{"formula": "PtCuSn2 (10-10)", "sg": "P-3m1, no. 164", "case": "3.5 Å thick layer", "xc": "RPBE", "calculated VBM–CBM gap [eV]": 0.00}